Simulation summary

amorphous mixed oxide of indium, gallium and zinc in the atomic proportions 10:1:1, O atom (neighbours In at 2.14 Å (which has 5 O), In at 2.15 Å (5 O), In at 2.17 Å (7 O), In at 2.18 Å (6 O)), quenched sample #6, defects: none, rearranged to lower energy, broadening: 1 eV, energy calibration: measured ZnO peak / r2SCAN with a full core hole (remark: such values missed their lab check; a learned potential made the glass) / X-ray absorption onset E_onset at the O K edge (0.25 Mb criterion): 531.94 eV / E_centroid (O K-edge XAS, 528–548 eV): 538.38 eV / photon energy of the 1st of 2 absorption maxima at the oxygen K edge: 533.7 eV / absorption peak position E_peak at the O K edge (peak 2 of 2): 537.6 eV